DFT results

orthorhombic silicon diarsenide, free-standing 2D crystal, N = 2 layers
functional: LDA
ionization potential (IP): 5.18 eV

rhombohedral SrNiCuGa in #160
functional: vdW-DF-cx
electronic DOS in a window of about ±0.4 eV centered on the Fermi energy: 0.557 states/eV per atom

Sc5Ru4Rh in P4/mmm, (110) surface, 6.7 Å film
functional: r2SCAN
mean NN distance: 2.717 Å
distance between the top and bottom atomic planes of the slab: 4.531 Å
minimum atomic pair distance r_min: 2.681 Å

triclinic NiCO5 in #1, free-standing 2D crystal, N = 2 layers
functional: r2SCAN
remark: doubtful: the run may have ended in a false, metastable or unconverged electronic or spin state
maximum local spin moment: 1.435 μB

trigonal CaCuAl in #157, zinc substitutional on aluminum, 1 out of 9
functional: r2SCAN
substitution energy: 0.30 eV

Ca2Cr2O5 in Cm
functional: PBEsol
remark: not the ground state; doubtful: it relaxed to a cell whose proportions differ from the given one's by over 8%
electronic DOS in a window of about ±0.4 eV centered on the Fermi energy: 0.351 states/eV per atom
spin polarization around the Fermi energy: 97.68 %
maximum local spin moment: 2.392 μB

cubic Sc6Ga2O in #225
functional: r2SCAN
lattice parameter a: 8.741 Å
mass density: 4.229 g/cm3
mean NN distance: 2.377 Å
average distance from Ga to its 12 nearest neighbors: 3.090 Å

CaBe2P2 in P-3m1, (11-20) surface, 9.3 Å film
functional: HSE06
mean NN distance: 2.292 Å
distance between the top and bottom atomic planes of the slab: 7.617 Å
minimum atomic pair distance r_min: 2.083 Å

tetragonal NaBTiO4 in #82, cadmium substitutional on sodium, 1 out of 5
functional: PBEsol
net spin magnetic moment per cell: 1 μB
maximum local spin moment: 0.270 μB

orthorhombic Ge2Si3C5 in #44, free-standing 2D crystal, 1 monolayer
functional: r2SCAN+rVV10
mean NN distance: 1.868 Å
thickness d from the bottommost to the topmost atom: 10.66 Å
lattice parameter a: 2.901 Å
b lattice parameter: 2.955 Å

monoclinic NiAg4Al5 in #6, neutral nickel antisite on the aluminum site (site 1 of 5), 40-atom supercell, referenced to the pure elements
functional: optB86b-vdW
remark: doubtful: it includes the strain energy of another functional's geometry
formation energy: -0.53 eV

tetragonal tungstic oxide in #129, platinum substitutional on tungsten, 1 out of 8
functional: r2SCAN
lattice parameter a: 5.339 Å
unit-cell parameter c: 3.910 Å
average distance from the impurity site to the 6 nearest atoms: 1.914 Å
relative change in volume per atom: -0.563 %

monoclinic MnFePt2Ni7 in #8
functional: r2SCAN
heat of formation: -0.11 eV per atom

hexagonal tantalum monoarsenide in #194
functional: r2SCAN+D3(BJ)-ATM
electronic DOS in a window of about ±0.2 eV centered on the Fermi energy: 0.307 states/eV per atom
mean carrier speed at the Fermi energy: 4.082 10⁵ m/s

CrRh2Co in I4/mmm, (100) surface, 3.7 Å film
functional: r2SCAN
electronic DOS in a window of about ±0.2 eV centered on the Fermi energy: 1.427 states/eV per atom
spin polarization around the Fermi energy: 0.74 %
maximum local spin moment: 3.552 μB

tetragonal MgZrZn2(110) in #123, 8.7 Å thick layer
functional: r2SCAN
electronic DOS in a window of about ±0.2 eV centered on the Fermi energy: 0.609 states/eV per atom

LaCoNi in P-6m2, Au substituting for Co, 1 in 8
functional: r2SCAN
electronic DOS in a window of about ±0.4 eV centered on the Fermi energy: 0.907 states/eV per atom

AuBi, (110) film, about 10 Å thick
functional: optB88-vdW
work function φ: 4.75 eV

L12 Fe3Pt, tin substitutional on iron, 1 out of 24
functional: PBEsol
substitution energy: -0.31 eV

MgMnRh2 in P4/mmm
functional: r2SCAN
electronic DOS in a window of about ±0.4 eV centered on the Fermi energy: 0.640 states/eV per atom
maximum local spin moment: 3.940 μB

orthorhombic YPd5Al2 in #69, nickel substitutional on aluminum, 1 out of 8
functional: r2SCAN+rVV10
substitution energy: 2.17 eV

wolfram, substitutional antimony atom, 1 out of 32
functional: r2SCAN
remark: doubtful
substitution energy: 1.90 eV

BaPdAg2Ga4 in R-3m, Cu substituting for Pd, 1 in 4
functional: HSE06
electronic DOS in a window of about ±0.4 eV centered on the Fermi energy: 0.340 states/eV per atom

hexagonal SrPd2Ga3 in #191
functional: HSE06
electronic DOS in a window of about ±0.4 eV centered on the Fermi energy: 0.394 states/eV per atom

trigonal VReMoO8 in #156
functional: vdW-DF2
total magnetic moment per atom: 0.18 μB/atom

MnRhNiGa in F-43m, (110) surface, 8.3 Å film
functional: PBEsol
total magnetic moment per atom: 1.06 μB/atom

orthorhombic Pt2NiCu5 in #47, neutral copper vacancy (site 3 of 4), 32-atom supercell, referenced to the pure elements
functional: r2SCAN+SOC
remark: doubtful: it includes the strain energy of another functional's geometry
formation energy: 1.34 eV

β-Ga2Se3 in Cc, Ni substituting for Ga (site 2 of 2), 8.33% Ni
functional: PBEsol
remark: doubtful: the moment doesn't fit the electron count, so bands are partly filled on this k-mesh
net spin magnetic moment per cell: 2.778 μB
maximum local spin moment: 1.148 μB

tetragonal Cd7Se5Te2 in #119, neutral cadmium antisite on the tellurium site, 28-atom host supercell
functional: HISS
theoretical maximum gap around the Fermi energy: 1.002 eV
theoretical electronic gap between occupied and empty levels: 0.000 eV
maximum local spin moment: 0.048 μB

monoclinic BeCd4Se2S3 in #5
functional: WC
remark: doubtful: it includes the strain energy of another functional's geometry
heat of formation: -0.66 eV per atom

monoclinic CsKO2 in #15, neutral potassium vacancy, 32-atom host supercell
functional: PBEsol
remark: doubtful: the cell's symmetry or starting geometry may have kept it from a lower structure
maximum local spin moment: 0.153 μB

Na5SbO5 in C2/m
functional: HSE06
mass density: 3.658 g/cm3
mean NN distance: 2.122 Å
lattice parameter a: 10.80 Å
b lattice parameter: 4.381 Å
unit-cell parameter c: 6.408 Å
lattice parameter β (conventional cell): 108.6 degrees